Calculated properties

| Crystal | Method | Remark | Valence offset (film less substrate) [eV] | Conduction offset (film less substrate) [eV] |
|---|---|---|---|---|
| CaCrO4(101) [I41/amd]/NaBr(100) [Fm-3m] stack | r²SCAN+rVV10 with HSE06 band edges | - | -1.09 | -2.87 |
| K2PtS2(001) [Immm]/BaO(100) [Fm-3m] stack | r²SCAN+rVV10 with HSE06 band edges | - | 0.69 | -0.13 |
| I-42d ZnSiAs2(101) on I-42d ZnSnP2(101), fit 2 | r²SCAN+rVV10 with HSE06 band edges | not checked against measurements | 0.23 | 0.20 |
| AgAlSe2(110) [I-42d]/CdGeAs2(110) [I-42d] stack | r²SCAN+rVV10 with dielectric-dependent hybrid r²SCAN band edges | not checked against measurements | -1.25 | 1.08 |
| SrTiO3(100) [Pm-3m]/ZnGa2Se4(100) [I-4] stack | r²SCAN+rVV10 with HSE06 band edges | - | 1.54 | 2.44 |
| I4/mcm SrS2(112) on P63/mmc WSe2(0001) | r²SCAN+rVV10 with HSE06 band edges | - | 0.71 | 1.67 |
| GaAs(110) [F-43m]/InGaAs2(100) [P-4m2] [zincblende (110)] stack | r²SCAN+rVV10 | not checked against measurements | -0.13 | 0.56 |
| Hf2N2S(01-11) [P-3m1]/ZrS3(001) [P21/m] stack | r²SCAN+rVV10 with HSE06 band edges | - | 1.46 | 1.24 |
| CaMnO3(001) [Pnma]/CaCN2(01-12) [R-3m] stack | r²SCAN+rVV10 with HSE06 band edges | - | -1.51 | -4.46 |
| BeSe(110) [F-43m]/Ga2O3(01-12) [R-3c] stack | r²SCAN+rVV10 with HSE06 band edges | - | 3.43 | 2.13 |
| F-43m SiC(110) on Pm-3m SrTiO3(110) | r²SCAN+rVV10 with HSE06 band edges | - | 2.31 | 1.20 |
| BaSe3(001) [P-421m]/CsH(100) [Fm-3m] stack | r²SCAN+rVV10 with HSE06 band edges | - | -0.76 | -2.12 |